Calculated properties

AlC2Zr4 (#63) / DFT-r2SCAN / volume-normalised absorption cross-section of a small spherical particle in water over 400–700 nm: 14 μm²/μm³ / volume-normalised absorption cross-section of a small spherical particle in water over 700–1350 nm: 7.0 μm²/μm³
Ca2GaInO5 (#36) / DFT-r2SCAN / first-order pressure coefficient of the electronic gap: 28.9 meV/GPa / computed band gap volume deformation potential: -3.53 eV / computed dE_g^dir/d ln V: -4.35 eV / modulus of hydrostatic compression: 122 GPa
CsSe2Y (#194) / r2SCAN+rVV10 shifted to the HSE06 gap / energy at which direct absorption first reaches 1 per micrometre: 3.48 eV / computed absorption onset energy minus bandgap: 0.79 eV / energy at which direct absorption first reaches 10 per micrometre: 3.60 eV / α at 589 nm (direct transitions only): 0.00 per μm / limiting efficiency of a 0.5-micrometre-thick solar cell based on the direct absorption spectrum: 1.0 %
GdMgRbSe3 (#63) / r2SCAN+rVV10 / Mg–Se nearest-neighbor distance: 2.52 angstrom / Gd–Se nearest-neighbor distance: 2.91 angstrom / Rb–Se nearest-neighbor distance: 3.46 angstrom
AuBa2GePd6 (#12) / DFT-r2SCAN / density of electronic states at εF: 0.33 per eV per atom
CoIO8Sc2 (#65) / DFT-r2SCAN / electron effective mass along [100]: 12 m₀ / electron effective mass along the c axis: 14 m₀
Bi2Se (P-3m1) / r2SCAN+rVV10 / avg. Bader charge (Bi): 0.40 e / avg. Bader charge (Se): -0.80 e
Ti2Zn3Zr3 (#71) / DFT-r2SCAN / Ti–Zn nearest-neighbor distance: 2.73 angstrom / Zr–Zn nearest-neighbor distance: 2.85 angstrom
CuNiO12V4 (#5) / r2SCAN+U / mean combined spin moment of each Cu atom and the polarization it induces: 1 μ_B / mean combined spin moment of each Ni atom and the polarization it induces: 2 μ_B
O8S2V (#1) / r2SCAN+U / energy above the convex hull: 18 meV per atom / density: 2.82 g cm⁻³
Au5CuMg6 (#65) / DFT-r2SCAN / width of the photon-energy range with hyperbolic dispersion: 0.00 eV / mean ε2 over 800–2500 nm (interband only, no Drude term): 27
LaRh2Sn (R-3m) / DFT-r2SCAN / interband ε2 at 3 eV: 13 / interband ε2 at 5 eV: 6.1
Ni2PtRh (#119) / DFT-r2SCAN / volume: 12.8 Å3/atom
HfIrAl5 (P4/mmm) / DFT-r2SCAN / plasma energy ħω_p: 5.43 eV / RMS Fermi velocity: 7.89 ×10⁵ m/s / ρ·λ: 13.6 ×10⁻¹⁶ Ω m² / plasma frequency along the direction where it is lowest: 4.19 eV / largest intraband plasma frequency: 5.95 eV / figure of merit ρλ along the optimal transport axis: 11.4 ×10⁻¹⁶ Ω m²
Cr2Pt8W (#71) / DFT-r2SCAN / volume: 15.7 Å3/atom
B2Ba2HgO6 (#12) / DFT-r2SCAN / avg. Bader charge (Ba): 1.63 e / avg. Bader charge (Hg): 1.08 e / avg. Bader charge (B): 2.39 e / avg. Bader charge (O): -1.52 e
PtAg3Au12 (P4/mmm) / DFT-r2SCAN / avg. Bader charge (Pt): -0.11 e / avg. Bader charge (Ag): 0.30 e / avg. Bader charge (Au): -0.07 e
Ga12La2Pt7 (#174) / DFT-r2SCAN / bulk modulus B0: 125 GPa
Br4GaHg2K (#70) / r2SCAN+rVV10 / Ga NQCC (absolute value): 3.52 MHz / highest-frequency Ga NQR line: 1.95 MHz / Vzz at the Br nucleus: 36.1 ×10²¹ V/m² / EFG asymmetry (Br): 0.14 / Br NQCC (absolute value): 270 MHz / highest-frequency Br NQR line: 135 MHz
LaMgPtZn2 (#44) / DFT-r2SCAN / volume: 20.5 Å3/atom
Ti6Ni2N (C2/m) / DFT-r2SCAN / elastic constant C44: 48.8 GPa / elastic constant C55: 56.4 GPa / elastic constant C66: 69.1 GPa / elastic constant C15: 8.1 GPa / elastic constant C25: 10.5 GPa / elastic constant C35: 5.1 GPa
Au17Ca2 (#166) / DFT-r2SCAN / bandgap calculated with spin–orbit coupling (SOC): 0.00 eV
CoO4S (#152) / r2SCAN+U / shear modulus μ: 14.7 GPa / E: 37.7 GPa / Poisson ratio: 0.28 / density: 3.25 g cm⁻³ / modulus of hydrostatic compression: 27.4 GPa / elastic anisotropy index Aᵁ: 0.52; vs experiment: CoO4S (phase not stated): density 3.71 g/cm³ (298 K)
PtSnSr (#62) / DFT-r2SCAN / n(Pt 5d) per atom summed over filled states: 9.2 / centroid of the occupied Pt 5d PDOS (EF = 0): -3.12 eV / n(Sn 5s) per atom summed over filled states: 1.6 / centroid of the occupied Sn 5s PDOS (EF = 0): -7.52 eV / n(Sn 5p) per atom summed over filled states: 3.1 / centroid of the occupied Sn 5p PDOS (EF = 0): -2.73 eV